First-principles data

HSE06 ΔSCF on r2SCAN+rVV10 geometries gives an N atom (bonded to H and 2 C, and to Zn of the surface; donating an H bond to O) of intact adsorbed HNMe2 on hydroxylated w-ZnO(0001) with a bridging OH coverage of 5.6 nm⁻² (adsorbate coverage of 0.92 per nm²) (remark: the slab has an unscreened polarization field; the slab's own field lowers the top's lines by roughly 0.2 eV against the substrate's; a bond of the surface opens) a core-level N 1s binding energy (from the vacuum level of the adsorbate-free surface, calibrated to one measured line) of 403.42 eV.
PBEsol on r2SCAN+rVV10 geometries predicts that Ta(Hf) substitutional point defect at the 180° domain wall with (100) wall plane in FE orthorhombic Pca2_1 HfO$_2$ (tetragonal component reversed, polar layers kept in register, charge +1, site (0, 0, 0) in fractional coordinates of the non-polar parent cell, 51 Å² of wall for each defect, switching path with O crossing the cation plane) (remark: not checked against measurements; a well on the path isn't counted; uncorrected for its images' field, which can attract the wall) has a barrier for the wall to step through the defect (easier direction) of 0.136 eV, a barrier for the wall to step through the defect (harder direction) of 0.214 eV, a highest overall climb for the wall to pass the defect (easier direction) of 0.178 eV and a highest overall climb for the wall to pass the defect (harder direction) of 0.214 eV.